Computed values

r2SCAN+rVV10 predicts that an MFM capacitor at 0 V (ferroelectric: tetragonal P4mm BaTiO3 (001), both electrodes: Pt (001)) (17-cation-plane film with BaO terminations, biaxial in-plane strain -3%, fcc Pt matched to the film lattice, sharp interfaces, single domain, planes counted along the polarization direction) (remark: not checked against measurements) has an avg. cation Bader charge, cation plane no. 13 of 1.56 e, an avg. cation Bader charge, cation plane no. 14 of 2.27 e, an avg. cation Bader charge, cation plane no. 15 of 1.56 e, an avg. cation Bader charge, cation plane no. 16 of 2.26 e and an avg. cation Bader charge, cation plane no. 17 of 1.53 e. r2SCAN+rVV10 predicts that an MFM capacitor at 0 V (ferroelectric: tetragonal P4mm PbZr0.5Ti0.5O3 (001), both electrodes: Pd (001)) (16 cation planes thick, ending in (Zr,Ti)O2 below and PbO above, ordered alloy, fcc Pd strained to fit the film, single domain, polarized toward the top interface, planes counted from the interface that the polarization points away from) (remark: not checked against measurements) has an avg. cation Bader charge, cation plane no. 13 of 2.45 e, an avg. cation Bader charge, cation plane no. 14 of 1.40 e, an avg. cation Bader charge, cation plane no. 15 of 2.44 e and an avg. cation Bader charge, cation plane no. 16 of 1.02 e.